Q: What does r2SCAN give for TiNbFeCo (space group F-43m)?
A: The mean Bader basin volume (Ti) is 9.9 Å³, the mean Bader basin volume (Nb) is 14.7 Å³, the mean Bader basin volume (Fe) is 15.7 Å³ and the mean Bader basin volume (Co) is 15.4 Å³.

Task: estimate the r2SCAN result for BCl2CsO3Zn2 (space group R32).
Answer: field gradient Vzz (O) -6.22 ×10²¹ V/m², field gradient's asymmetry (O) 0.95, quadrupole coupling size (O) 3.85 MHz, highest NQR line (O) 1.03 MHz, field gradient Vzz (Cl) 9.88 ×10²¹ V/m² and field gradient's asymmetry (Cl) 0.00

Q: What does r2SCAN give for Hf6PtZn5 (space group Immm)?
A: The interband ε2 (0.5 eV) is 44, the interband ε2 (0.75 eV) is 42, the interband ε2 (1 eV) is 41, the interband ε2 (1.25 eV) is 33, the interband ε2 (1.5 eV) is 27 and the interband ε2 (2 eV) is 22.

Task: estimate the r2SCAN result for Ag3CaMg2 (space group P4/mmm).
Answer: states at the Fermi level 0.38 per eV per atom